Simulation summary

- AgRbO₂ [Cmcm], substitutional Cl impurity at the O site, 1 in every 16 substituted: vdW-DF-C09 (remark: doubtful) theoretical largest energy gap near the Fermi level 0.284 eV
- Zn₄Au₅Hf [P4/mmm]: r²SCAN theoretical density 14.49 g/cm³, average distance from each atom to its closest neighbor 2.750 angstrom, average distance from Hf to its 14 nearest neighbors 3.061 angstrom
- Al₂In₃NP₄ [Cm]: HSE12+SOC theoretical direct gap Eg,dir 1.536 eV, hole eff. mass (directional harmonic avg.) 0.284 m0
- Sc₈P₄Se₃S [Fmm2]: r²SCAN volume per atom 19 Å³/atom
- ZnCuLaMg [F4̄3m]: GGA-PBEsol (remark: without LO-TO splitting) highest-frequency Γ mode without LO–TO splitting 202 cm^-1
- Ni₃PdCo [R3m], (112̄0)-oriented surface, 7.6 Å thick film: BEEF-vdW theoretical energy band gap 0.0 eV
- Cu₃RuLa₄ [Pmm2]: DFT-LDA DOS near EF (about ±0.4 eV) 0.880 states/eV per atom
- ordered MoS₁.₅Te₀.₅ [P3̄m1], neutral Te antisite on the S site (site 2 of 3), 36-atom supercell, referenced to the pure elements: r2SCAN+D3(BJ) formation energy 1.1 eV
- InZnMg, slab cut parallel to the (112̄0) plane, approximately 9 Å thick: WC work function Φ 3.8 eV
- AlTiN₂ [R3̄m], (112̄0)-oriented surface, 8.7 Å thick film: r²SCAN work function Φ 3.8 eV
- W₃Zr₃N₄ [C2], (100)-oriented surface, 3.9 Å thick film: r2SCAN+SOC (remark: doubtful: it includes the strain energy of another functional's geometry) surface formation energy 2.2 J m-2
- AlCoRu [Cmcm], (001)-oriented surface, 10.6 Å thick film: DFT-LDA DOS near EF (about ±0.2 eV) 1.269 states/eV per atom, spin polarization near the Fermi level -16.17 %, maximum atom-resolved spin moment 1.392 μB
- NaAuO2 [Cmcm], Mg substituting for Au, 1 in 8: r²SCAN total magnetization of the cell 1 μB, maximum atom-resolved spin moment 0.095 μB
- Zn₂Hg₂MgTe₅ [R3m], (112̄0)-oriented surface, 6.7 Å thick film: MS0 theoretical direct gap Eg,dir 1.465 eV
- PtHf₃S₈ [C2/m], substitutional Bi impurity at the S site (site 3 of 4), 1 in every 24 substituted: DFT-LDA (remark: doubtful: it includes the strain energy of another functional's geometry) substitution energy E_sub 2.4 eV
- AgMoZr₆ [C2/m], (100)-oriented surface, 11.6 Å thick film: DFT-LDA work function Φ 4.2 eV
- Ba2Mg6Ga3 [P31m], neutral Ga vacancy, 33-atom cell, from the pure elements: r²SCAN (remark: doubtful: it includes the strain energy of another functional's geometry) formation energy 0.9 eV
- AgAlSTe [I212121]: HSE theoretical largest energy gap near the Fermi level 1.943 eV, theoretical E_gap (HOMO-LUMO) 1.943 eV
- Zr4SnPN2 [P-6m2], neutral O interstitial, 32-atom cell, from the pure elements: GGA-PBEsol formation energy -2.4 eV
- In₂Ir₂Sr [I4/mmm]: r²SCAN a-axis lattice constant 4.505 angstrom, unit-cell edge length c 11.07 angstrom, theoretical density 10.37 g/cm³, average distance from each atom to its closest neighbor 2.746 angstrom, separation of the closest pair of atoms 2.424 angstrom
- Cd₄Mg₂Se₅Te [P1], substitutional P impurity at the Se site (site 5 of 5), 1 in every 20 substituted: SG4 (remark: doubtful: it includes the strain energy of another functional's geometry) substitution energy E_sub 2.3 eV
- InSc₂N₃ [C2/c], neutral vacant Sc site (site 1 of 2), 36-atom supercell, referenced to the pure elements: TM (remark: doubtful: it includes the strain energy of another functional's geometry) formation energy 9.3 eV
- Pb2GeBr6 [P-31m], sheet, 2 layers: HSE electron affinity 3.9 eV
- Ta [Im-3m], (311) surface, 5.4 Å film: GGA-PBEsol DOS near EF (about ±0.2 eV) 1.452 states/eV per atom
- Al₃B₅N₅P₃ [Cm], neutral vacant B site (site 1 of 5), 32-atom supercell, referenced to the pure elements: rVV10 (remark: doubtful: the cell, or its vacuum, may be too small for this result) formation energy 3.7 eV
- SrAg6Zn6 [C2/m], Al substituting for Zn (site 1 of 2), 1 in 12: MACE-MPA-0 (machine-learned potential) substitution energy E_sub 0.0 eV
- RuPdF₆ [R3̄], substitutional Os impurity at the Ru site, 1 in every 4 substituted: DFT-LDA maximum atom-resolved spin moment 1.205 μB
- In₃CuLa [I4mm]: GAM (remark: doubtful: it includes the strain energy of another functional's geometry) formation energy per atom -0.2 eV per atom
- PtTaSi [P2₁/m]: HSE B0 215 GPa
- Ta8Pt [I4/mmm], (100) surface, 9.6 Å film: r²SCAN average distance from each atom to its closest neighbor 2.769 angstrom, separation of the film's two opposite outermost atomic planes 7.830 angstrom, separation of the closest pair of atoms 2.745 angstrom
- PtNb [Pmma], (100)-oriented surface, 6.9 Å thick film: PET-OMat-S (machine-learned potential) surface formation energy 2.0 J m-2
- AgLiCdSiSe4 [I-4]: r²SCAN electron effective mass 0.19 m0